Calculated properties

| Compound | Theory | Remark | Result |
|---|---|---|---|
| P213 RhSi(110) on P-4m2 AlInAs2(112) [zincblende (110)] | r2SCAN+rVV10 | - | minimum distance across the interface d_min 2.32 Å; interface dipole potential step ΔV 0.550 eV |
| junction between In0.25Al0.75As0.8125P0.1875 and In0.5Ga0.5As0.0625P0.9375, pseudomorphic on GaAs(001) | HSE06 with spin–orbit coupling | - | E_c(In0.5Ga0.5As0.0625P0.9375) - E_c(In0.25Al0.75As0.8125P0.1875) -0.0197 eV; E_v(In0.25Al0.75As0.8125P0.1875) - E_v(In0.5Ga0.5As0.0625P0.9375) 0.0207 eV; calculated energy gap of In0.25Al0.75As0.8125P0.1875 1.85 eV; calculated energy gap of In0.5Ga0.5As0.0625P0.9375 1.86 eV |
| film of trigonal CaZn2As2(0001) on rhombohedral Al2O3(0001) | r2SCAN+rVV10 | - | work per unit area to separate the interface into two free surfaces 1.06 J/m^2; minimum distance across the interface d_min 2.05 Å; interface dipole potential step ΔV 0.290 eV |
| hexagonal Co(0001) contact to hexagonal SrAgP(0001) | r2SCAN+rVV10 with HSE06 band edges | this method failed a lab check: a barrier's change between two metals on one substrate | n-type SBH 0.832 eV; p-type SBH 0.111 eV |